[r²SCAN+rVV10 shifted to the HSE06 gap] Rb2Tm2ZrS6 in C2/m: long-wavelength limit of the optical refractive index n_∞ = 2.23, electronic contribution to the dielectric constant = 4.98, n at 589 nm = 2.37, birefringence in the long-wavelength limit = 0.161, birefringence value (Δn) at λ = 589 nm = 0.221, Abbe no. = 11